DFT results

PBEsol gives a neutral missing Au atom (site 2 of 2) in AuTlSb (Pna21) (24-atom simulation cell) a DOS near E_F (about ±0.4 eV) of 0.362 states/eV per atom.
PBEsol predicts that substitutional Pb on the Al site (next to 6 Al and 6 Nb) in Nb3Al5 (P4/mmm) (1 in every 20 substituted) has a DOS near E_F (about ±0.4 eV) of 0.482 states/eV per atom.
rMS-RPBEl predicts that Ti6Al3C2N (P6322) has a DOS near E_F (about ±0.4 eV) of 0.400 states/eV per atom and an energy relative to the composition-weighted average of Ti2AlN and Ti2AlC in their P63/mmc forms of -11.99 meV per atom.
optB86b-vdW gives TiNb2Si3Ge3 (C2) a DOS near E_F (about ±0.4 eV) of 0.308 states/eV per atom.
HSEsol gives Ru2AlSi (P4/mmm) a DOS near E_F (about ±0.4 eV) of 0.293 states/eV per atom.
r2SCAN predicts that the neutral C self-interstitial in TiHfCN (P4/mmm) (32-atom simulation cell) has a DOS near E_F (about ±0.4 eV) of 0.280 states/eV per atom.
HSE06 gives rocksalt InP a DOS near E_F (about ±0.4 eV) of 0.404 states/eV per atom.
PBEsol gives YRh2NiSi2 (Imma) a DOS near E_F (about ±0.4 eV) of 0.405 states/eV per atom.
r2SCAN predicts that Re substituting for Si in Nb5Si3 (P63/mcm) (1 in 12) has a DOS near E_F (about ±0.4 eV) of 0.659 states/eV per atom.
PBEsol predicts that substitutional Cu on the Mo site in MoIr3 (P63/mmc) (1 in every 6 substituted) has a DOS near E_F (about ±0.4 eV) of 0.612 states/eV per atom.
HSE06 predicts that In substituting for Al in V3Al (Pm-3n) (12.5% In) has a DOS near E_F (about ±0.4 eV) of 0.946 states/eV per atom.
PBEsol gives a neutral missing Pt atom (site 3 of 4) in Pt9ZnSn2 (P4/mmm) (24-atom simulation cell) (remark: doubtful: the average over energy may be far from the value at the Fermi level itself, and can even change the other way) a DOS near E_F (about ±0.4 eV) of 0.577 states/eV per atom.